Computed values

Ca2CeO4 (space group Pbam) | r2SCAN meta-GGA | cell volume per atom 14 Å^3/atom